Computed values

According to OFR2, UCo2Ni2Sn (space group Imm2) (periodic 1/1 multilayer) has a volume of 14 Å³ per atom.
At the vdW-DF3-opt2 level, VPd2 (space group Immm) shows a formation energy of -0.3 eV per atom.
At the CAM-B3LYP level, CdZn5S6 (space group R3) shows a computed band gap of 5.8 eV.
According to DFT-HSE06, Hf6Ge2N (space group P-31m) has a formation energy of -0.5 eV per atom.